- CaNNiP(100) (P4/nmm, tetragonal), d_slab = 10.9 Å: GGA-PBEsol E_vac − E_F 3.36 eV
- yttrium gallium oxide Y₄Ga₂O (I4/mmm, tetragonal), (100)-oriented surface, d_slab = 9.0 Å: r²SCAN (remark: doubtful: the cells may differ in a second way, such as a distortion that only some of them made, so their differences needn't come from the stated change) z_max − z_min of the slab's atomic positions 7.708 angstrom
- LaScNi2Sn2 (C2/m), neutral Ni vacancy, 24-atom cell, from the pure elements: HSE (remark: doubtful: it includes the strain energy of another functional's geometry) formation energy 1.31 eV
- SnSi7C8 (Fmm2), Ge substituting for Si (site 1 of 3), 1 in 14: DD-RSH-CAM calculated largest energy gap near the Fermi level 2.262 eV, calculated HOMO-LUMO gap 2.262 eV
- indium iron iridium oxide In₃FeIr₄O₁₄ (R3̄m, rhombohedral): r²SCAN (remark: doubtful) formation energy from the elements -1.25 eV per atom
- scheelite-type LuVO4 (I41/a), (101) surface, 13.5 Å film: TM (remark: doubtful: it includes the strain energy of another functional's geometry) surface formation energy 1.25 J/m^2
- Ge₂S₃Sb₄Te₅ (Cm, monoclinic), bromine-for-sulfur substitution (BrS) (site 1 of 3), on 1 of 9 sublattice sites: optPBE-vdW (remark: doubtful: it includes the strain energy of another functional's geometry) substitutional energy 0.11 eV
- Ba-Pt-Al compound BaPt₂Al₂ (P4/nmm, tetragonal), (100)-oriented surface, d_slab = 4.4 Å: MS1 E_vac − E_F 3.00 eV
- Ca-Ag-Bi compound CaAgBi (Cmc2₁, orthorhombic), magnesium-for-silver substitution (MgAg), on 1 of 8 sublattice sites: PET-OMAD-S (machine-learned potential) substitutional energy 0.04 eV
- Ca-Cu-Al compound Ca₃Cu₂Al₇ (C2/m, monoclinic), (100)-oriented surface, d_slab = 9.0 Å: LDA (remark: doubtful: it includes the strain energy of another functional's geometry) surface formation energy 1.16 J/m^2
- Ti-Ag-Cu-Al compound TiAgCuAl₉ (P4mm, tetragonal), neutral vacant aluminum site (VAl) (next to 8 Al, 2 Cu and 2 Ti), 24-atom simulation cell: r²SCAN average outward relaxation of the first-neighbor shell around the defect -0.048 angstrom, maximum atomic displacement in the host lattice 0.180 angstrom
- Ta-Mn-Ir-Rh compound TaMnIrRh (I4̄m2, tetragonal), cobalt-for-manganese substitution (CoMn), on 1 of 8 sublattice sites: GGA-PBEsol lattice constant a 3.907 angstrom, unit cell dimension c 7.427 angstrom, average distance from the impurity site to the 12 nearest atoms 2.692 angstrom, change in cell volume per atom -0.148 %
- Co-Pt-Cu compound Co₅Pt₆Cu, thin (010)-oriented layer, film thickness ca. 11 Å, Miller indices {110} in the underlying tetragonal lattice, Ir substitution at the outermost Co positions: GGA-PBEsol E_vac − E_F 5.70 eV
- Bi₃Ca₆N₂SbSc₂ (C2, monoclinic): optB88-vdW (remark: doubtful: it includes the strain energy of another functional's geometry) formation energy from the elements -1.34 eV per atom
- Ti-Rh-Au compound Ti₃Rh₂Au (P4/mmm, tetragonal), zirconium-for-titanium substitution (ZrTi) (next to 8 Rh and 4 Ti), on 1 of 12 sublattice sites: MACE-MPA-0 (machine-learned potential) substitutional energy 0.38 eV
- bismuth(III) phosphate(100) (Cmcm, orthorhombic), d_slab = 3.5 Å: r2SCAN+D3(BJ)-ATM surface formation energy 0.54 J/m^2
- BaCa₃H₄Mg₄P₄ (I4mm, tetragonal): HSE ρ 2.685 g/cc, average distance from each atom to its closest neighbor 2.464 angstrom, lattice constant a 5.865 angstrom, unit cell dimension c 17.36 angstrom, average bond length from Ba to its 4 closest atoms 2.606 angstrom, average bond length from Ca to its 4 closest atoms 2.352 angstrom
- Ge₆S₃SeTe₂ (P1, triclinic), neutral selenium antisite on the tellurium site (SeTe) (site 1 of 2), supercell size: 24 atoms, reference: pure elements: MS0 (remark: doubtful: it includes the strain energy of another functional's geometry) formation energy -0.30 eV
- Cu-Ga compound CuGa₅ (I4/mcm, tetragonal), neutral vacant gallium site (VGa) (10-fold site), 24-atom simulation cell, Cu-rich chemical potentials: LAK (remark: doubtful: it includes the strain energy of another functional's geometry) formation energy -0.38 eV
- Sc3NiGa3Ge2 (P-62m): GGA-PBEsol (remark: without LO-TO splitting) highest phonon wavenumber at q = 0 (without LO–TO splitting) 270 cm⁻¹
- Hf-Ni compound Hf₂Ni (I4/mcm, tetragonal), (101)-oriented surface, d_slab = 10.0 Å: r²SCAN E_vac − E_F 3.67 eV
- Cu₄GeHf₃Si (P6̄, hexagonal): HSE03 calculated E_g 0.00 eV
- thallium copper manganese selenide TlCuMnSe₂ (I4̄m2, tetragonal), indium-for-manganese substitution (InMn), on 1 of 5 sublattice sites: PBEsol+DMFT (remark: not the ground state) highest long-lived on-site d-electron moment in the paramagnetic (PM) phase 4.687 μ_B, largest instantaneous d-shell magnetic moment 4.722 μ_B
- double perovskite O₆SbSr₂Y(010), d_slab = 11.7 Å: rev-vdW-DF2 electron affinity (EA) 3.58 eV